Crystal; Symmetry; System; Functional; Remark; Result
As2SO2; #5; (001) plane strained biaxially by +4.5%; r2SCAN+D3(BJ); -; "hole effective mass (harmonic mean over directions) 1.065 m₀; total energy per atom referenced to zero strain 17.12 meV atom⁻¹; mean biaxial stress (tension positive) 3.059 GPa"
C4H4O2; #4; at p = 1.5 GPa; r2SCAN+D3(BJ); doubtful: two programs disagree under rVV10; hole effective mass (harmonic mean over directions) 2.846 m₀